DFT results

Calculations on a MoSTe/Mo0.5W0.5S2 van der Waals heterostructure with r²SCAN+rVV10 with HSE06 band edges (remark: this method failed a lab check: barrier for holes) yield a hole barrier from Mo0.5W0.5S2 into MoSTe of -1.25 eV.
With r²SCAN+rVV10 with HSE06 band edges, we obtain for a CF/WSi2N4 van der Waals heterostructure (remark: this method failed a lab check: barrier for holes) a hole barrier from WSi2N4 into CF of 3.38 eV.
With r²SCAN+rVV10 with HSE06 band edges, we obtain for a ZrS2/MoSSe van der Waals heterostructure (remark: this method failed a lab check: barrier for holes) a hole barrier from MoSSe into ZrS2 of 1.35 eV.
With r²SCAN+rVV10 with HSE06 band edges, we obtain for HfSSe on PtSTe (remark: this method failed a lab check: barrier for holes) a hole barrier from PtSTe into HfSSe of 1.08 eV.
With r²SCAN+rVV10 with HSE06 band edges, we obtain for a MoSSe/HfSeS van der Waals heterostructure (remark: this method failed a lab check: barrier for holes) a hole barrier from HfSeS into MoSSe of -0.537 eV.
Calculations on a PtSeS/HfSe2 van der Waals heterostructure with r²SCAN+rVV10 with HSE06 band edges (remark: this method failed a lab check: barrier for holes) yield a hole barrier from HfSe2 into PtSeS of 0.811 eV.
With r²SCAN+rVV10 with HSE06 band edges, we obtain for an YOBr/GeBi2Te4 van der Waals heterostructure (remark: this method failed a lab check: barrier for holes) a hole barrier from GeBi2Te4 into YOBr of 2.72 eV.
With r²SCAN+rVV10 with HSE06 band edges, we obtain for a CF/Cu2WS4 van der Waals heterostructure (remark: this method failed a lab check: barrier for holes) a hole barrier from Cu2WS4 into CF of 2.65 eV.
Calculations on WSeS on In2Se3-tet with r²SCAN+rVV10 with HSE06 band edges (remark: this method failed a lab check: barrier for holes) yield a hole barrier from In2Se3-tet into WSeS of 0.416 eV.
Calculations on MgI2 on WSeS with r²SCAN+rVV10 with HSE06 band edges (remark: this method failed a lab check: barrier for holes) yield a hole barrier from WSeS into MgI2 of 0.869 eV.
Calculations on a SnS2/ZnPS3 van der Waals heterostructure with r²SCAN+rVV10 with HSE06 band edges (remark: this method failed a lab check: barrier for holes) yield a hole barrier from ZnPS3 into SnS2 of 0.626 eV.
Calculations on CdCl2 on WSSe with r²SCAN+rVV10 with HSE06 band edges (remark: this method failed a lab check: barrier for holes) yield a hole barrier from WSSe into CdCl2 of 3.72 eV.
Calculations on an YOI/PbI2 van der Waals heterostructure with r²SCAN+rVV10 with HSE06 band edges (remark: this method failed a lab check: barrier for holes) yield a hole barrier from PbI2 into YOI of 0.0574 eV.
With r²SCAN+rVV10 with HSE06 band edges, we obtain for a CH/Mo0.75W0.25Se2 van der Waals heterostructure (remark: this method failed a lab check: barrier for holes) a hole barrier from Mo0.75W0.25Se2 into CH of -0.137 eV.
With r²SCAN+rVV10 with HSE06 band edges, we obtain for a ZrS3/PtTeSe van der Waals heterostructure (remark: this method failed a lab check: barrier for holes) a hole barrier from PtTeSe into ZrS3 of 0.994 eV.
Calculations on an antimonene/ZnPS3 van der Waals heterostructure with r²SCAN+rVV10 with HSE06 band edges (remark: this method failed a lab check: barrier for holes) yield a hole barrier from ZnPS3 into antimonene of -1.93 eV.
Calculations on MgI2 on ZrSeS with r²SCAN+rVV10 with HSE06 band edges (remark: this method failed a lab check: barrier for holes) yield a hole barrier from ZrSeS into MgI2 of 0.507 eV.
With r²SCAN+rVV10 with HSE06 band edges, we obtain for a ZrSe2/InSe van der Waals heterostructure (remark: this method failed a lab check: barrier for holes) a hole barrier from InSe into ZrSe2 of -0.487 eV.
With r²SCAN+rVV10 with HSE06 band edges, we obtain for CdBr2 on HfS3 (remark: this method failed a lab check: barrier for holes) a hole barrier from HfS3 into CdBr2 of 1.35 eV.
With r²SCAN+rVV10 with HSE06 band edges, we obtain for GaS on CdI2 (remark: this method failed a lab check: barrier for holes) a hole barrier from CdI2 into GaS of 0.157 eV.
With r²SCAN+rVV10 with HSE06 band edges, we obtain for a PtSe2/ZrSe2 van der Waals heterostructure (remark: this method failed a lab check: barrier for holes) a hole barrier from ZrSe2 into PtSe2 of -0.0891 eV.
Calculations on a Mo0.25W0.75S2/PtSe2 van der Waals heterostructure with r²SCAN+rVV10 with HSE06 band edges (remark: this method failed a lab check: barrier for holes) yield a hole barrier from PtSe2 into Mo0.25W0.75S2 of 0.0785 eV.
Calculations on a MoTeS/WTeSe van der Waals heterostructure with r²SCAN+rVV10 with HSE06 band edges (remark: this method failed a lab check: barrier for holes) yield a hole barrier from WTeSe into MoTeS of 0.769 eV.
With r²SCAN+rVV10 with HSE06 band edges, we obtain for Sb2Te2Se on GaSe (remark: this method failed a lab check: barrier for holes) a hole barrier from GaSe into Sb2Te2Se of -1.16 eV.